[hybrid DFT (HSE06)] Si(001) with an overlayer of SiO2 (model 2), Si atom (bonded to 2 O at 1.59 to 1.61 Å, 1 F at 1.61 Å and 1 Si at 2.38 Å; bonded to the added F; 0.6 Å into the Si from the interface) at a regular Si-Si bond with added 2 F (charge 0; 1.1 Å into the Si from the interface) in a stack (remark: one small model of the interface): intrinsic-atomic-orbital (IAO) charge of Si (ground state) = 1.51 e
[hybrid DFT (HSE06)] SiO2/4H-SiC(11-20), Si atom (bonded to 1 H at 1.48 Å and 3 C at 1.82 to 1.92 Å; 0.8 Å into the 4H-SiC from the interface) in a stack (remark: one small model of the interface): intrinsic-atomic-orbital (IAO) charge of Si (ground state) = 0.92 e